Computed values

formula & symmetry & system & functional & result \\
\hline
trigonal molybdenum gold nitride Mo₃Au₂N₂ & P3̄m1 & (0001) face & the study of adsorption in HSE06+D4 (starting from r2SCAN's structures) & CO adsorption energy (HSE06+D4) -0.46 eV \\
tetragonal BaPt₁₂ intermetallic & I4/mmm & (310) face & DFT-r2SCAN & electron work function 5.0 eV \\
tetragonal K₂Ta₃Ru₈In₂Sn₅ & P4/mmm & - & r2SCAN+rVV10 & computed E_gap 0.0 eV \\
Cd3TeSe2 & Imm2 & elements: metals & DFT-HSE06 & E_form of the lowest-energy stoichiometric antisite pair 3.90 eV \\